{"formula": "RuIr3Si2", "sg": "Pmc21", "case": "point defect Pt_Ir (next to 6 Ir, 2 Ru and 5 Si), 1 in 12", "xc": "HSE06", "substitution energy E_sub [eV]": -0.08}
{"formula": "skippenite (Bi2Se2Te)", "sg": "R-3m", "case": "Cd substituting for Bi, 1 in 14", "xc": "HSE06+D3(BJ)", "remark": "doubtful: it includes the strain energy of another functional's geometry", "substitution energy E_sub [eV]": 0.37}